{"compound": "Al7PSb6", "space_group": "I-4m2, No. 119", "method": "HLE17", "calculated largest spacing between adjacent energy levels near the Fermi level [eV]": 1.513, "calculated ε(lowest unoccupied) − ε(highest occupied) [eV]": 1.513}
{"compound": "CaMnFeGe2", "space_group": "I-4m2, No. 119", "system": "(100) facet, 3.9 Å film", "method": "r2SCAN", "remark": "doubtful: it includes the strain energy of another functional's geometry", "surface energy per unit area [J m⁻²]": 1.3}
{"compound": "ordered SrCaSi0.25Ge0.75", "space_group": "I4mm, No. 107", "method": "SevenNet-l3i5 (machine-learned potential)", "G_Hill [GPa]": 13.23, "Hill-averaged Young's modulus [GPa]": 34.84, "highest phonon frequency at q = 0 for the cell used in the calculation [cm⁻¹]": 227.3, "E_mix (ref. SrCaGe and SrCaSi, both P4/nmm) [meV per atom]": 0.091, "Hill-averaged Poisson ratio": 0.317, "polycrystalline P-wave velocity [km/s]": 3.886}
{"compound": "MgSnP", "space_group": "R-3m, No. 166", "system": "(0001) facet, 9.1 Å film", "method": "PET-MAD-S 1.6 (machine-learned potential)", "surface energy per unit area [J m⁻²]": 0.4}
{"compound": "double perovskite Ca2FeOsO6", "space_group": "P2_1/c, No. 14", "system": "Os-site Ta (Ta_Os), 1 in 4", "method": "PBEsol", "remark": "doubtful", "lattice parameter a [Å]": 5.342, "cell length b [Å]": 5.520, "c [Å]": 9.306, "doped-site bond distance d_avg, averaged over the 6 nearest neighbours [Å]": 1.976, "change in average atomic volume [%]": 0.955}
{"compound": "Zr2Sn", "space_group": "Pnma, No. 62", "system": "(100) facet, 8.9 Å film", "method": "HISS", "work function Φ [eV]": 3.6}
{"compound": "LaRu2Sb2", "space_group": "I4/mmm, No. 139", "method": "PBEsol", "calculated E_g [eV]": 0.0}
{"compound": "ScZr2Al3", "space_group": "Imma, No. 74", "method": "r2SCAN", "cell volume per atom [A^3/atom]": 19}
{"compound": "Sc4SnSe2S", "space_group": "Imma, No. 74", "method": "PBEsol", "calculated E_g [eV]": 0.0}
{"compound": "CaSn2Bi2", "space_group": "R-3m, No. 166", "system": "(10-11) facet, 7.7 Å film", "method": "PBEsol", "work function Φ [eV]": 4.3}
{"compound": "Sr3Cu9Al2", "space_group": "C2/m, No. 12", "system": "Cu-site Ni (Ni_Cu) (4-fold site), 1 in 18", "method": "r2SCAN", "lattice parameter a [Å]": 10.78, "cell length b [Å]": 12.61, "c [Å]": 4.109, "doped-site bond distance d_avg, averaged over the 4 nearest neighbours [Å]": 2.523, "change in average atomic volume [%]": -1.200}
{"compound": "Sr5AgO6", "space_group": "C2/m, No. 12", "system": "(010) facet, 5.3 Å film", "method": "r2SCAN", "avg. NN distance r_NN [Å]": 2.377, "slab thickness d between the centres of the outermost atoms [Å]": 3.299, "minimum nearest-neighbour distance [Å]": 2.300}
{"compound": "ordered In0.6Ga0.4P", "space_group": "Imm2, No. 44", "method": "PBEsol", "incompressibility [GPa]": 73}
{"compound": "AgAl3As2Te2", "space_group": "P-4m2, No. 115", "method": "r2SCAN", "cell volume per atom [A^3/atom]": 27}
{"compound": "NaLiZnO2", "space_group": "P3m1, No. 156", "system": "Zn-site Al (Al_Zn), 1 in 9", "method": "AK13", "calculated largest spacing between adjacent energy levels near the Fermi level [eV]": 3.035, "calculated ε(lowest unoccupied) − ε(highest occupied) [eV]": 0.000}
{"compound": "Bi4SeS3Cl4", "space_group": "Pm, No. 6", "method": "r²SCAN+D4", "effective mass of electrons [m₀]": 0.59}